According to DFT-HSE06, Fe(Si) in 4H-silicon carbide (4H polytype, charge -1, spin 5/2, on the hexagonal site of Si, about C3v symmetry, nucleus: C with 3 Si at 1.84 to 1.85 Å and 1 Fe at 2.01 Å, 2.01 Å from the atom with the most spin, mean of 3 alike) has a smallest-magnitude principal value of the ¹³C hyperfine tensor of 0.55 MHz, a middle principal component of the carbon-13 HFC tensor (ordered by magnitude) of 0.59 MHz, a ¹³C hyperfine tensor eigenvalue with the largest absolute value of 8.99 MHz and a core-polarization contribution to the ¹³C isotropic hyperfine coupling constant of -2.69 MHz.
At the DFT-HSE06 level, F on C's site in C (Fd-3m) (charge -2, spin 1/2, about Cs symmetry, nucleus: C with 3 C at 1.45 to 1.46 Å, 2.95 Å from the atom with the most spin, mean of 2 alike) shows a smallest-magnitude principal value of the ¹³C hyperfine tensor of 14.6 MHz, a middle principal component of the carbon-13 HFC tensor (ordered by magnitude) of 14.9 MHz, a ¹³C hyperfine tensor eigenvalue with the largest absolute value of 47.2 MHz and a core-polarization contribution to the ¹³C isotropic hyperfine coupling constant of -12.2 MHz.